DFT results

| Compound | Space group | Case | Method | Remark | Result | experiment |
|---|---|---|---|---|---|---|
| orthorhombic CaGe₂Sr₃ | Ibam | - | r²SCAN | - | static dielectric constant ε_0 36.0 | - |
| pyrochlore F₆Hg₂Ni₂O | - | at T = 600 K | r2SCAN+U | - | heat-carrier mean free path (median) 13 nm; median group velocity v_g of the heat carriers 1.8 km s⁻¹; median relaxation time of heat-carrying phonons 6.0 ps | - |
| monoclinic As₃GaO₉ | Cc | - | r²SCAN | - | highest longitudinal piezoelectric constant e 0.21 C m⁻²; longitudinal piezoelectric d constant maximised over direction 2.6 pC/N; highest piezoelectric d constant for shear deformation 4.8 pC/N; hydrostatic d coefficient magnitude 1.0 pC/N; highest longitudinal piezoelectric coefficient g 40.4 mV m/N; highest thickness coupling coefficient k_t² 0.6 % | - |
| tetragonal AlGaO₆Te | P4₂nm | - | r²SCAN | - | phonon cut-off frequency ν_max 828 cm^-1; highest LO phonon frequency at Γ 824 cm^-1; centroid of the phonon DOS 444 cm^-1; Debye temperature Θ_D based on the mean phonon frequency ⟨ω⟩ 852 K; largest gap in the phonon spectrum 13 cm^-1; vibrational zero-point energy 82.6 meV per atom | - |
| trigonal Ag₂F₆Ti | P-31m | CB electrons | HSE06 with spin–orbit coupling | The electrons are so heavy that they may hop rather than move in bands, which the calculation assumes | highest power factor normalised by the relaxation time at 300 K 16 ×10¹⁰ W/(m K² s); highest power factor normalised by the relaxation time at 600 K 13 ×10¹⁰ W/(m K² s); highest power factor normalised by the relaxation time at 900 K 9.8 ×10¹⁰ W/(m K² s) | - |
| tetragonal O₄Sb₂Zn | P4₂/mbc | - | r²SCAN | - | conduction-band Fröhlich electron–phonon coupling constant 3.67; electron polaron binding energy E_p 189 meV; mean LO phonon frequency ω_LO 50 meV | - |
| tetragonal La₄N₅Y | I4 | - | r²SCAN | - | centroid of the phonon DOS 225 cm^-1; Debye temperature Θ_D based on the mean phonon frequency ⟨ω⟩ 431 K; vibrational zero-point energy 41.8 meV per atom; specific heat c_v at 298 K 0.310 J/g·K | - |
| pyrite CuTe₂ | - | - | r²SCAN | - | mean vibrational wavenumber of the Cu sublattice 97 cm^-1; mean vibrational wavenumber of the Te sublattice 95 cm^-1 | - |
| CrSnMoO6 | P42nm | - | r2SCAN+U | without LO-TO splitting | highest-frequency Γ mode without LO–TO splitting 790 cm^-1 | - |
| orthorhombic CoO₃Sr | Pna2₁ | - | r2SCAN+U | - | vibrational free energy at 50 K 65 meV per atom; vibrational free energy at 100 K 64 meV per atom; vibrational free energy at 200 K 54 meV per atom; vibrational free energy at 298 K 37 meV per atom; vibrational free energy at 600 K -52 meV per atom; vibrational free energy at 1000 K -225 meV per atom | - |
| rhombohedral B₆Ba₇O₁₈Pt | R-3 | - | r²SCAN | - | vibrational free energy at 50 K 83 meV per atom; vibrational free energy at 100 K 81 meV per atom; vibrational free energy at 200 K 69 meV per atom; vibrational free energy at 298 K 51 meV per atom; vibrational free energy at 600 K -40 meV per atom; vibrational free energy at 1000 K -211 meV per atom | - |
| orthorhombic BaCo₂S₃ | Cmcm | - | r²SCAN | has imaginary modes; without LO-TO splitting | highest-frequency Γ mode without LO–TO splitting 366 cm^-1 | - |
| monoclinic AgAuTe | C2/m | hole-type charge carriers | r2SCAN with spin–orbit coupling | The undoped crystal's own electrons and holes change the coefficient by 10 μV/K or more up to 10²¹ per cm³ at 300 K, up to 10²¹ at 600 K and up to 10²¹ at 900 K, and the second set's often at heavier doping and lower temperature too. Those values hang on the overlap, and on giving electrons and holes the same relaxation time. r2SCAN can close a real gap. HSE06 gives these bands no gap | S (300 K, doping 1e+18 cm⁻³) 8 uV/K; S (300 K, doping 1e+19 cm⁻³) 8 uV/K; S (300 K, doping 1e+20 cm⁻³) 9 uV/K; S (300 K, doping 1e+21 cm⁻³) 15 uV/K | - |
| orthorhombic AlAs₂NaRb₂ | Ibam | - | r2SCAN+rVV10 | - | vibrational free energy at 50 K 26 meV per atom; vibrational free energy at 100 K 20 meV per atom; vibrational free energy at 200 K -4 meV per atom; vibrational free energy at 298 K -40 meV per atom; vibrational free energy at 600 K -191 meV per atom; vibrational free energy at 1000 K -452 meV per atom | - |
| Sr2MgSnO5 | Cmc21 | - | r²SCAN | - | wavenumber of the most intense infrared band 377 cm^-1; infrared intensity I_IR of the strongest IR-active phonon 802 km/mol; total integrated IR intensity 5515 km/mol; ω_LO,max 639 cm^-1 | - |
| spinel Lu₂MnS₄ | - | - | r²SCAN | - | E_hull 0.0 meV per atom; energy of cohesion 5.37 eV atom⁻¹; calculated density 5.47 g/cm3 | density = 5.44 g/cm³ (spinel) |